{"formula": "5-layer stack of WS2 in AbA BcB CaC BcB CaC stacking", "case": "stacking notation starts at the bottom, capitals mark anions", "xc": "DFT-LDA", "remark": "not checked against measurements; the LDA lacks long-range dispersion", "interlayer binding energy Eb per interface [meV/Å²]": 12.10}